We ran r²SCAN+rVV10 on Hg5O10Re2 in No. 14 and found that its n(Hg 5d) per atom summed over filled states is 9.9, its Hg 5d-band center vs. VBM (occupied states) is -5.02 eV, its n(Re 5d) per atom summed over filled states is 3.9, its Re 5d-band center vs. VBM (occupied states) is -5.46 eV, its n(O 2p) per atom summed over filled states is 4.8 and its O 2p-band center vs. VBM (occupied states) is -3.16 eV.

When GaRh3V12 in No. 47 is calculated with DFT-r2SCAN, the optical dielectric constant (real part, 633 nm) is -9.9 and the imaginary permittivity ε″ at 633 nm is 40.

When CrNi6Sb in No. 123 is calculated with DFT-r2SCAN, the magnetization is 0.36 T and the DOS spin polarization at E_F is 35 %.

We ran r²SCAN shifted to the HSE06 gap on Na2Ti3O7-type Li2O7Ti3 and found that its refractive index at 589 nm in a direction 21° from the a axis is 2.11, its refractive index at 589 nm for light polarized along b is 2.12 and its principal index of refraction at λ = 589 nm with vibration direction 14° from c is 2.19.